Formula & Space group & System & Theory & Remark & Workfunction [eV] \\
\hline
(001) Au2Cu surface & I4/mmm, #139 & t_film = 5.7 Å & HSEsol+SOC & doubtful: the k-mesh, or the interpolation on it, may be too coarse & 4.99 \\
CuGaSn & R-3m & (11-20) surface, 10.7 Å film & DFT-r2SCAN & - & 4.44 \\
MoIrAl & - & (001) surface slab, thickness ≈ 11 Å, indexed as {10-10} in the underlying hexagonal cell, Ge substituted for the outermost Al & DFT-HSE06 & - & 5.18 \\
(010) Ag5F6 surface & C2/m, #12 & t_film = 4.9 Å & DFT-PBEsol & - & 5.43 \\
SrPdMnGe2 & I-4m2 & (100) surface, 8.5 Å film & rev-vdW-DF2 & - & 4.00 \\
Sc2Te & - & (100) surface slab, ~8 Å thick & DFT (LDA) & - & 3.17 \\
FePt2 & - & (10-10) surface slab, thickness ≈ 13 Å, Mn substituted for the outermost Fe & DFT-PBEsol & - & 5.08 \\
Ir2Ni & I4/mmm & (001) surface, 21.6 Å film & vdW-DF3-opt1 & - & 5.90 \\